Simulation summary

asymmetric coincidence-site-lattice boundary Σ23 (5 -14 3)/(-5 -13 6) in bcc Mo, misoriented by 40.5°, with interstitial O (rank 45 among 86 sites, lowest MLIP energy first, solute density 0.66 nm⁻²) was studied in LAK + Landauer transport (remark: the same calculation in r2SCAN missed its lab check on pure metals' clean boundaries), where its ΔγGB (specific resistance change from the clean GB) equals 0.039 fΩ m², its areal resistance equals 1.01 fΩ m², its mean electron reflection probability for incidence from the (5 -14 3) grain equals 54.7 %, its mean electron reflection probability for incidence from the (-5 -13 6) grain equals 53.9 % and its area-normalized Landauer conductance equals 0.5356 ×10¹⁵ S/m².

N-decorated Σ5 (310)[001] symmetric tilt GB in face-centred cubic Cu (interstitial impurity, 1.24 impurity atoms per nm²) was studied in LAK + Landauer transport (remark: the same calculation in r2SCAN missed its lab check on pure metals' clean boundaries; may not be converged), where its ΔγGB (specific resistance change from the clean GB) equals 0.197 fΩ m², its areal resistance equals 0.354 fΩ m², its ⟨R⟩, average electron reflection probability equals 28.8 % and its area-normalized Landauer conductance equals 0.8133 ×10¹⁵ S/m².

Mo-decorated Σ7 (21-30)[0001] STGB of HCP Ru (Ru-site substitution, solute areal density 1.64 nm⁻²) was studied in PBEsol + Landauer transport (remark: the same calculation in r2SCAN missed its lab check on pure metals' clean boundaries; may not be converged), where its ΔγGB (specific resistance change from the clean GB) equals 0.030 fΩ m², its areal resistance equals 0.610 fΩ m², its ⟨R⟩, average electron reflection probability equals 47.1 % and its area-normalized Landauer conductance equals 0.7723 ×10¹⁵ S/m².

C_i at the 52.2° Σ75 (3 -4 0)/(2 -11 10) asymmetric GB in NiAl (CsCl type) (rank 3 among 108 sites, lowest MLIP energy first, solute density 0.81 nm⁻²) was studied in LAK + Landauer transport (remark: the same calculation in r2SCAN missed its lab check on pure metals' clean boundaries; may depend on the cell's size; may not be converged), where its ΔγGB (specific resistance change from the clean GB) equals 0.019 fΩ m², its areal resistance equals 0.797 fΩ m², its mean electron reflection probability for incidence from the (3 -4 0) grain equals 44.8 %, its mean electron reflection probability for incidence from the (2 -11 10) grain equals 45.4 % and its area-normalized Landauer conductance equals 0.5655 ×10¹⁵ S/m².